Ba9Nb10O30 [P-1] was studied in DFT (r2SCAN), where its elastic modulus c24 equals -0.1 GPa, its elastic modulus c25 equals -0.1 GPa, its elastic modulus c26 equals -16.5 GPa, its elastic modulus c34 equals -0.2 GPa, its elastic modulus c35 equals -0.2 GPa and its elastic modulus c36 equals -0.1 GPa.
Within r2SCAN+rVV10, La3IrS2 [I4/mmm] is found to have an elastic modulus c11 of 110 GPa, an elastic modulus c12 of 65.4 GPa, an elastic modulus c13 of 48.6 GPa, an elastic modulus c33 of 180 GPa, an elastic modulus c44 of 31.6 GPa and an elastic modulus c66 of 56.7 GPa.
AlPO4 [I-4] was studied in DFT (r2SCAN), where its elastic modulus c11 equals 69.1 GPa, its elastic modulus c12 equals -28.6 GPa, its elastic modulus c13 equals 14.6 GPa, its elastic modulus c33 equals 66.8 GPa, its elastic modulus c44 equals 18.3 GPa and its elastic modulus c66 equals 23.5 GPa.
La8Rh2C [C2/m] was studied in DFT (r2SCAN), where its elastic modulus c11 equals 23.2 GPa, its elastic modulus c12 equals 11.0 GPa, its elastic modulus c13 equals 18.3 GPa, its elastic modulus c22 equals 62.4 GPa, its elastic modulus c23 equals 13.8 GPa and its elastic modulus c33 equals 32.7 GPa.
Ba2Rh5Ga4 [Fmmm] was studied in DFT (r2SCAN), where its elastic modulus c44 equals 45.3 GPa, its elastic modulus c55 equals 52.3 GPa and its elastic modulus c66 equals 41.1 GPa.
Within DFT (r2SCAN), Sc5Zn2Sn [I4/mcm] is found to have an elastic modulus c11 of 141 GPa, an elastic modulus c12 of 37.8 GPa, an elastic modulus c13 of 52.9 GPa, an elastic modulus c33 of 107 GPa, an elastic modulus c44 of 57.1 GPa and an elastic modulus c66 of 46.2 GPa.
Within DFT (r2SCAN), CrVSe3 [P21/m] is found to have an elastic modulus c11 of 99.2 GPa, an elastic modulus c12 of 33.1 GPa, an elastic modulus c13 of 33.3 GPa, an elastic modulus c22 of 136 GPa, an elastic modulus c23 of 39.4 GPa and an elastic modulus c33 of 97.7 GPa.
Within DFT (r2SCAN), YPdGa2Al [I-4m2] is found to have an elastic modulus c11 of 153 GPa, an elastic modulus c12 of 70.1 GPa, an elastic modulus c13 of 80.1 GPa, an elastic modulus c33 of 189 GPa, an elastic modulus c44 of 51.2 GPa and an elastic modulus c66 of 53.9 GPa.
LiTlBr4 [I-4] was studied in r2SCAN+rVV10, where its elastic modulus c16 equals 0.6 GPa.
Within DFT (r2SCAN), Ru5ZnAl6 [Immm] is found to have an elastic modulus c44 of 132 GPa, an elastic modulus c55 of 115 GPa and an elastic modulus c66 of 110 GPa.
SrNiC [P4/nmm] was studied in r2SCAN+rVV10, where its elastic modulus c11 equals 176 GPa, its elastic modulus c12 equals 29.7 GPa, its elastic modulus c13 equals 19.5 GPa, its elastic modulus c33 equals 97.7 GPa, its elastic modulus c44 equals 9.4 GPa and its elastic modulus c66 equals 45.5 GPa.
URu2Al10 [Cmcm] was studied in DFT (r2SCAN), where its elastic modulus c44 equals 69.6 GPa, its elastic modulus c55 equals 68.7 GPa and its elastic modulus c66 equals 67.0 GPa.
Within r2SCAN+rVV10, CH7ClCuN2O6 [Pnma] is found to have an elastic modulus c11 of 29.6 GPa, an elastic modulus c12 of 12.8 GPa, an elastic modulus c13 of 17.2 GPa, an elastic modulus c22 of 40.5 GPa, an elastic modulus c23 of 11.1 GPa and an elastic modulus c33 of 48.3 GPa.
A15 Mo3Si [Pm-3n] was studied in DFT (r2SCAN), where its elastic modulus c11 equals 498 GPa, its elastic modulus c12 equals 149 GPa and its elastic modulus c44 equals 121 GPa. In experiments on Mo3Si (Pm-3n), the C11 is 505 GPa (single crystal, nanoindentation) and the C44 is 130 GPa (single crystal, nanoindentation).
HgSnS [P3m1] was studied in r2SCAN+rVV10, where its elastic modulus c11 equals 43.8 GPa, its elastic modulus c12 equals 15.3 GPa, its elastic modulus c13 equals 15.7 GPa, its elastic modulus c33 equals 19.5 GPa, its elastic modulus c44 equals 2.5 GPa and its elastic modulus c14 equals -3.4 GPa.
Ta5Ru6Sb [Immm] was studied in DFT (r2SCAN), where its elastic modulus c11 equals 382 GPa, its elastic modulus c12 equals 176 GPa, its elastic modulus c13 equals 218 GPa, its elastic modulus c22 equals 408 GPa, its elastic modulus c23 equals 199 GPa and its elastic modulus c33 equals 375 GPa.